Within ωB97X-D3(BJ), the transition state for MoOCl4 + HOSiH2OSiH2OH → MoO(OSiH2OSiH2OH)Cl3 + HCl in the gas phase (singlet path; path: proton relay through the neighboring OH; second reactant: a molecular model of a pair of neighbouring silanols; surface modeled: silica) is found to have a Mo-Cl distance (breaking bond) of 2.62 Å, a Mo-Cl Mayer bond order (breaking bond) of 0.66, a H-O distance (shorter breaking bond) of 1.04 Å, a H-O Mayer bond order (shorter breaking bond) of 0.73, a H-O distance (longer breaking bond) of 1.36 Å and a H-O Mayer bond order (longer breaking bond) of 0.27.

Within PBE0-D3(BJ)//ωB97X-D3(BJ), a gas-phase ligand-exchange intermediate (reactants TaBr5 + BH3, products TaHBr4 + BH2Br) (S = 0, new bonds formed and old bonds not yet broken) (remark: not checked against measurements) is found to have an enthalpy at 298 K relative to the separated reactants of -88.4 kJ/mol.

The reaction Hf(NMe2)4 → Hf(NMe2)3* + NMe2* (Hf(NMe2)4 = tetrakis(dimethylamido)hafnium) at a full inhibitor layer of ethanol (bound by EtOH + OH* → C2H5O* + H2O; 3.4 per nm²), less one molecule per cell, on amorphous MoO3 with 4.1 OH per nm² (a model of molybdenum's native oxide) (1.46 nm² cell, gas at 10 Pa) was studied in transition-state theory on rev-vdW-DF2//r²SCAN+rVV10 (remark: not checked against measurements; a structure isn't fully relaxed; from a constrained structure, not a true saddle; its electronic state is in doubt; one patch of a glass that a learned potential made; with estimated vibrations), where its log10 of the rate constant of the reaction from the adsorbed state in s⁻¹ (250 °C) equals 7.9.

a freestanding (001)-oriented Hf0.5Zr0.5O2 thin film 6 cation layers thick, cut from the ferroelectric orthorhombic Pca2_1 phase (bulk Ps along c, interleaved Hf and Zr atomic layers, nothing adsorbed, faces named from the direction of Ps as cut) was studied in one-shot HSE06 on r²SCAN+rVV10 orbitals and geometries (remark: not checked against measurements; the film left that phase as it relaxed, and what it became depends on the search), where its excess energy per surface area (mean of both faces, relative to the crystal) equals 1.419 J/m² and its energy relative to the bulk monoclinic (P21/c) phase equals 457.1 meV per cation.

Within DD-RSH-CAM, argon at an interstitial site (Ar_{i}) in rutile TiO2 (remark: the carriers may be the host's own; a lower state may be missing; this method missed its lab check) is found to have a lowest stable charge of 0.00 e.

Within r²SCAN+rVV10, a freestanding (100)-oriented ZrO2 thin film 6 cation layers thick, cut from the ferroelectric orthorhombic Pca2_1 phase (polar axis along c, 2 O replaced by NH on each surface per 26 Å² cell) (remark: not checked against measurements; sensitive to the arrangement of H; the k-mesh can miss a band edge) is found to have an ionisation energy (mean of both faces) of 5.50 eV, an electron affinity (mean of both faces) of 2.19 eV and a calculated band gap (counting any surface states) of 3.31 eV.

Within r2SCAN meta-GGA, an O vacancy in amorphous In-Ga-Zn oxide (In:Ga:Zn = 2:3:1) (174-atom sample no. 6, Fermi level at the conduction band minimum, against ½O2) (remark: a learned potential made the glass; not checked against measurements; a lower path may be missing) is found to have a lowest formation energy plus long-range migration barrier (charge +2) of 3.75 eV.

A free-standing 0.95 nm thick (100) film of Mo [Im-3m] (6 atomic layers, 300 K, current along [011]) was studied in PBEsol on rescaled r²SCAN geometries (remark: not checked against measurements), where its ballistic conductance per width (Fermi level shifted by -0.2 eV) equals 14.1 G₀/nm, its ballistic conductance per width (Fermi level shifted by -0.1 eV) equals 13.8 G₀/nm, its ballistic conductance per width (Fermi level shifted by +0.1 eV) equals 11.3 G₀/nm and its ballistic conductance per width (Fermi level shifted by +0.2 eV) equals 9.40 G₀/nm.

(La, P) co-doped monoclinic HfO2 (P21/c) with 9.38% La and 9.38% P on the cation sites (unstressed, disorder represented by a single Hf26La3P3O64 quasirandom cell) was studied in r2SCAN meta-GGA (remark: not checked against measurements), where its mean optical permittivity equals 4.32.

A Ga atom (bonded to 4 O; 3.99 Å from the defect) (the lower in shift of 2 such) at an O vacancy (charge 0; the missing O was bonded to 1 In, 1 Ga and 2 Zn; nearest metals Ga at 1.8 Å, In at 2.3 Å, Zn at 2.5 Å, Zn at 2.5 Å and Zn at 3.2 Å) in amorphous InGaZnO4 was studied in r2SCAN meta-GGA (remark: not checked against measurements; a learned potential made the glass; with the core hole its sign may differ), where its initial-state Ga 1s binding-energy shift (relative to its element's mean in the defect-free film) equals -0.34 eV and its initial-state Ga 1s binding-energy shift (relative to the same atom without the defect) equals 0.14 eV.

Within r²SCAN-D4//ωB97X-D3(BJ), the gas-phase ion-pair formation e⁻ + mmp → Me2CO⁺ + CH2OMe⁻ (rearranged) + e⁻ (parent molecule: 1-methoxy-2-methyl-2-propoxyl radical) (remark: not checked against measurements) is found to have a thermochemical threshold energy at 0 K of 7.62 eV.

Interstitial N in monoclinic HfO2 [P21/c] (net spin 0 μB at charge -1 and 1 μB at charge -2) was studied in HISS (remark: a lower electronic state was found; one charge is never the lowest (negative U); such values missed their lab check), where its vertical photoionization energy (electron release from charge -2) equals 4.84 eV.

diffusion of the Mo self-interstitial in bulk C11b MoSi2 was studied in RPBE (remark: not checked against measurements), where its migration barrier equals 1.26 eV.

A Ti atom (bonded to 1 O at 1.95 Å, 1 C at 2.06 Å and 4 Al at 2.79 to 3.04 Å; in the electrode's outer plane) in a stack of amorphous HfO2 sandwiched between Ti3AlC(001) electrodes was studied in LAK ΔSCF on r²SCAN geometries (remark: atoms' shifts narrowly missed their lab check; one small model of the interface; the stack's own moments are left out), where its core-level Ti 2p3/2 binding energy (from the Fermi level, calibrated to one measured line) equals 454.50 eV and its core-level Ti 2p binding-energy shift (relative to the mean line inside the electrode) equals 0.33 eV.

A Si dangling bond (backed by three Si, a centre of the Pb family) near the interface of (110)-oriented Si with a HfO2/SiO2 stack on top (at a depth of 0.9 Å in Si, measured from interface 4 between its lower (110) face and SiO2) was studied in HSE06 hybrid DFT (remark: one site in one model), where its net spin moment (charge state -1) equals 0.00 μB, its length of the Si atom's shortest bond, to Si (charge state -1) equals 2.307 Å and its intrinsic atomic orbital (IAO) charge of the Si atom (charge state -1) equals -0.36 e.

Within r²SCAN on r²SCAN+rVV10 geometries, a surface N atom (bonded to H and 2 Si, and to Al of the adsorbate; 1.0 Å below the adsorbate-free surface's top heavy atom) beside intact adsorbed AlEt3 on Si3N4 (amorphous, 4.3 NH2 + 4.3 NH per nm²) (surface coverage 0.86 nm⁻²) (remark: one small patch, and a learned potential made the glass; the surface is metastable, as it has a lower form) is found to have a Bader charge of N (ground state) of -2.04 e and a Bader charge of N (with the core hole, counting its charge) of -1.65 e.

a free pair of neutral scandium and antimony atoms (lowest state found, E(AB) − E(A) − E(B)) was studied in scalar-relativistic LDA (remark: not checked against measurements), where its interaction energy (2 Å apart) equals -0.732 eV, its interaction energy (2.2 Å apart) equals -2.823 eV and its interaction energy (2.4 Å apart) equals -3.478 eV.

neutral Si–O bond hydrolysis in Si(OSiH3)3–OSiH3 (SiO2 cluster model) in water (pure water, 3 explicit water molecules added, via the associative pathway) was studied in r²SCAN-D4/SMD//B3LYP-D4 (remark: this method missed its lab check; the change with temperature is unreliable), where its log10 of the Eyring rate per bond in s⁻¹ (80 °C, in pure water) equals -0.6 and its log10 of the Eyring rate per bond in s⁻¹ (160 °C, in pure water) equals -0.1.

rock salt Al0.75Sc0.25N with Ca on 2.08% of the cation sites and Zr on 2.08% of the cation sites (stress-free, one quasi-random Al34Sc12ZrCaN48 cell) was studied in HSE06 on r²SCAN+rVV10 geometries (remark: not checked against measurements), where its highest filled level relative to the wurtzite phase's (aligned at the anions) equals 1.08 eV and its lowest empty level relative to the wurtzite phase's (aligned at the anions) equals -1.03 eV.

Within HSE06 on r²SCAN geometries, an In atom (bonded to 6 O; to 5 O without the defect; 3.98 Å from the defect) at an O vacancy holding one H (charge -1; as H on metal; the missing O was bonded to 3 In; nearest metals In at 2.1 Å, In at 2.4 Å, In at 2.5 Å, In at 3.2 Å and In at 3.6 Å) in amorphous In2O3 (remark: such values missed their lab check, which had only other elements; a learned potential made the glass; it may ionize in a larger cell; metals trap two of the electrons, and in HSE06 such forms are almost never as stable as charge +1; includes a lasting rearrangement of the glass) is found to have a quadrupole coupling C_Q of ¹¹⁵In of -315 MHz.

B2H6 on the Si(100)-(2×1):Cl surface, one Cl on every dimer atom (molecular adsorbate, areal density 0.85 nm⁻²) was studied in RPBE-D3//r²SCAN+rVV10 (remark: not checked against measurements), where its adsorption energy (negative if bound) equals -0.17 eV.

the gas-phase dissociative ionization e⁻ + PMe2(OtBu) → PMe2⁺ + OtBu + 2 e⁻ was studied in r²SCAN-D4//ωB97X-D3(BJ) (remark: not checked against measurements), where its thermochemical threshold energy at 0 K equals 11.41 eV.

a single substitutional Sc impurity in the surface plane of Ir(111) was studied in RPBE on rescaled rev-vdW-DF2 geometries (remark: the same calculation in rev-vdW-DF2 missed its lab check on pure metals), where its substitution energy (Sc taken from solid Sc, Ir returned to solid Ir) equals -2.56 eV and its segregation energy (from the like site 4.4 Å deep, negative if this site is favored) equals -0.65 eV.

Within rev-vdW-DF2, Ta(CH3O)N* → Ta(CH3O)* + N* on ε-TaN(10-11) (N-terminated) (remark: this method puts whole depositions too far uphill) is found to have a reaction energy (each species adsorbed separately) of 0.90 eV.

oxygen vacancy in amorphous indium–gallium–zinc oxide (In:Ga:Zn atomic ratio 1:4:1) (model 5 (174 atoms/cell), Fermi level at EC, reservoir ½O2) was studied in HSE06 hybrid DFT (remark: a learned potential made the glass; not checked against measurements), where its lowest formation energy plus long-range migration barrier (charge +2) equals 4.08 eV.

Au in solid solution in TiN [Fm-3m, No. 225] (rich limits from the elemental reference phases or the onset of spontaneous vacancy formation, neglecting secondary compound phases) was studied in r2SCAN meta-GGA (remark: not checked against measurements), where its equilibrium activation energy of diffusion as an interstitial, from its most stable site (Ti-rich) equals 8.39 eV and its equilibrium activation energy of diffusion as an interstitial, from its most stable site (N-rich) equals 8.48 eV.

An In atom (bonded to 6 O at 2.10 to 2.53 Å) in amorphous InGaZnO_x (In/Ga/Zn molar ratio 4/1/1) (quenched sample no. 4, free of defects) was studied in r2SCAN meta-GGA (remark: such values missed their lab check, which had only other elements; a learned potential made the glass), where its quadrupole coupling C_Q of ¹¹⁵In equals -106 MHz and its field-gradient asymmetry η equals 0.73.

Within PBEsol on HSE06 geometries, interstitial N in wurtzite ZnO [P63mc] (charge +1, spin 1, about Cs symmetry, nucleus: O with 4 Zn at 1.92 to 1.98 Å, 2.95 Å from the atom with the most spin, mean of 2 alike) is found to have an isotropic ¹⁷O hyperfine coupling a of -5.44 MHz, an axial ¹⁷O hyperfine coupling b (A∥ = a + 2b) of -2.63 MHz, a quadrupole coupling eQVzz/h of ¹⁷O of -0.91 MHz and a net spin on the atom (in its Voronoi cell) of 0.031 electrons.

the Y adatom on Al-terminated D019 Al3Y(10-11) (non-reconstructed surface, lowest-γ termination) was studied in RPBE (remark: the same calculation in r2SCAN missed its lab check on pure metals' adatoms; its lowest form is Y on Al's site plus Al adatom; this ideal face wouldn't be stable in equilibrium), where its migration barrier (along [010]) equals 0.68 eV, its activation energy of diffusion, formation plus migration (along [010], stoichiometric crystal at 300 °C) equals 1.94 eV and its migration barrier counted from the lowest metastable state on its path (along [010]) equals 0.34 eV.

gaseous IrCp(CO)(NH3) (name: ammine(carbonyl)(cyclopentadienyl)iridium) was studied in ωB97X-D3(BJ), where its Hirshfeld charge on the Ir atom equals -0.03 e, its Hirshfeld charge on the cyclopentadienyl ligand equals -0.09 e, its Hirshfeld charge on the carbonyl ligand equals -0.18 e and its Hirshfeld charge on the ammine ligand equals 0.29 e.

Within BEEF-vdW on rev-vdW-DF2 geometries, an ordered monolayer of the thiol C18H38S (R-SH → RS* + ½ H2, R = octadecyl) on bare Au(111) surface (4.58 molecules per square nanometre, with 1 in the computational cell) (remark: not checked against measurements; without the herringbone reconstruction) is found to have a work function of the uncoated surface of 5.33 eV.

Within B3LYP-D4/C-PCM with no outer waters, [Hg(NH3)6]²⁺ in aqueous solution (octahedral, S = 0) is found to have a N-H bond length of the most positive H of 1.022 Å, a zero-point energy of 579.0 kJ/mol, a harmonic wavenumber of the symmetric stretch of the bonds to Hg of 305 cm-1 and a coordination number of Hg of 6.